Hg2Cd2ZnTe5 in C2, #5, temperature: 300 by r2SCAN+rVV10 => c-axis κ_lat at 300 K from first-principles Boltzmann transport (r²SCAN) 0.91 W/(m K)